beta-silicon nitride (space group P6_3/m), Sb dopant on a Si site, net spin 1 μB at charge -2 and 0 μB at charge -3 by DD-r2SCAN (remark: it has rearranged away from the named sites; one vibration describes it poorly; such barriers missed their lab check, and real ones can be far lower) => classical electron trapping barrier from configuration-coordinate potential energy curves, defect charge -2 before capture 0.01 eV, Marcus electron-capture barrier, q = -2 0.02 eV
α-cristobalite SiO2 (101) with silanol number α_OH = 4.9 nm⁻² (single silanols), N atom (in C12H31AlN3; bonded to H, 2 C and Al; donating an H bond to O) of reacted Al(NEt2)3 (turned into C12H31AlN3 (with H from the slab, on O)), coverage 0.61 per nm² by HSE06 ΔSCF on r2SCAN+rVV10 geometries (remark: not checked against measurements; other products may be lower) => core-level N 1s binding-energy shift (relative to N bonded to 2 C and Al in gaseous Al(NEt2)3) 3.00 eV
P in place of one Si atom 5.1 Å below the Si-terminated C49-TiSi2(021) surface, axes a < c < b by BEEF-vdW on rescaled rev-vdW-DF2 geometries (remark: the same calculation in rev-vdW-DF2 missed its lab check on pure metals; the real surface would probably be partly covered by its own adatoms) => E_subst for P replacing Si, with μ(P) = E(PH3, gas) − (3/2)E(H2, gas) and μ(Si) = E(solid Si) per atom -0.22 eV
Ti(N(CH3)2)2Cp adsorbed on N/Ti-terminated TiN(100) by rev-vdW-DF2 => net QTAIM charge on the adsorbate -0.21 e, work function shift on adsorption at 1 adsorbate per 1.34 nm² -0.35 eV, highest harmonic wavenumber of the adsorbate 3178 1/cm
a-InGaZnO (In:Ga:Zn = 1:3:2), Zn atom (bonded to 4 O; 2.88 Å from the defect) at interstitial H (charge -1; as H on metal; nearest metals Ga at 1.6 Å, Ga at 2.5 Å, Zn at 2.8 Å, Zn at 2.9 Å and Zn at 3.4 Å) by r2SCAN meta-GGA (remark: such values missed their lab check; a learned potential made the glass; usually not the lowest form at this charge; includes a lasting rearrangement of the glass) => C_Q(⁶⁷Zn) 27.4 MHz, quadrupolar asymmetry parameter η_Q 0.31
anatase TiO2 (space group I41/amd), interstitial Ru by r2SCAN meta-GGA => closest ruthenium–oxygen distance, charge state +6 1.77 Å, closest ruthenium–oxygen distance, charge state +3 1.96 Å, closest ruthenium–oxygen distance, charge state +2 2.00 Å, closest ruthenium–oxygen distance, charge state 0 2.08 Å
amorphous HfO2 with 6.7 OH groups/nm², N atom (in C8H25N4Zr; bonded to 2 C and Zr; one of 2 alike) of reacted Zr(NMe2)4 (turned into C8H25N4Zr (with H from the slab, on Hf and O)), coverage 0.84 per nm² by r2SCAN ΔSCF on r2SCAN+rVV10 geometries (remark: not checked against measurements; one small patch, and a learned potential made the glass; other products may be lower) => ΔBE(N 1s) relative to N bound to 2 C and Zr in Zr(NMe2)4(g) -0.43 eV, initial-state ΔBE of N 1s (reference: N bonded to 2 C and Zr in Zr(NMe2)4 vapor) 0.46 eV, final-state (screening) part of the N 1s shift (relative to N bonded to 2 C and Zr in gaseous Zr(NMe2)4) -0.89 eV
TaSi2 (space group P6222), Au migration by the vacancy mechanism, on Ta's site, paired with a vacancy of Ta by optB86b-vdW on r2SCAN geometries (remark: not checked against measurements; an upper bound; activation energies built on it missed their lab check) => migration barrier E_m (∥ [010]) 5.12 eV, in-plane (100) migration barrier, upper bound 5.26 eV, upper bound on the migration barrier for three-dimensional diffusion 5.33 eV, E_saddle,max (solute hops) − E_min (solute–vacancy pair) 4.33 eV
delta-zirconium dihydride, r2SCAN structure by LAK + Boltzmann transport with a constant mean free path (remark: the same calculation in r2SCAN missed its lab check; the lattice has imaginary phonons at 295 K in one or more functionals) => ordinary low-field Hall coefficient R_H at 295 K (negative for electrons) -1.63 ×10⁻¹⁰ m³/C
gas-phase dissociative electron attachment e⁻ + CoMe2 → CoMe⁻ + CH3 by B2GP-PLYP-D3(BJ)//ωB97X-D3(BJ) (remark: not checked against measurements; a ground state's spin is unsure) => minimum energy thermochemically required for the reaction at 0 K 1.72 eV
H interstitial in low-density amorphous InGaZnO4 (4.75 g/cm³), 168-atom sample no. 4 by DD-PBE0 (remark: a learned potential made the glass; not checked against measurements) => charge transition level ε(+1/-1) below the CBM using the lowest-energy site of each charge state (-1 state restricted to the hydride) 0.17 eV, thermodynamic (+1/-1) level measured downwards from the conduction band minimum, with the site optimized separately for each charge state 0.35 eV
PtAl (space group P213), free-standing 2.19 nm thick (100) film, 18 atomic layers, both faces Al/Pt-terminated and cut 0.92 Å above the next Al/Pt layer, 300 K, current along the less conductive in-plane <100> axis by PBEsol on rescaled r2SCAN geometries (remark: not checked against measurements) => G_ball/W (ΔE_F = -0.2 eV) 7.53 G₀/nm, G_ball/W (ΔE_F = -0.1 eV) 6.38 G₀/nm, G_ball/W (ΔE_F = +0.1 eV) 5.43 G₀/nm, G_ball/W (ΔE_F = +0.2 eV) 6.65 G₀/nm